Computed values

RPBE-D3//r2SCAN+rVV10 run on AlMe2Cl adsorbed on dried amorphous SiO2, with strained, exposed Si and 1.4 free OH per nm², coverage 0.69 per nm², reacted: split into AlCH3Cl (on O) and CH3 (on Si), 1 Al-C bond opened (remark: the same calculation in r2SCAN+rVV10 missed its lab check; one small patch, and a learned potential made the glass; counts from the monomer, though the vapour can be largely dimers; the surface is metastable, as it has a lower form; other products may be lower) finished: reactive chemisorption energy, gas-phase reference (negative = exothermic) = -3.32 eV